{"compound": "monoclinic Hf₂SiGe₃N₈", "space_group": "C2/m, no. 12", "method": "DFT (r2SCAN)", "mean distance from Si to its 6 nearest neighbours [Å]": 1.983, "mean distance from Hf to its 6 nearest neighbours [Å]": 2.131}
{"compound": "monoclinic SiO₂", "space_group": "C2/m, no. 12", "method": "DFT (r2SCAN)", "mean distance from Si to its 6 nearest neighbours [Å]": 1.780}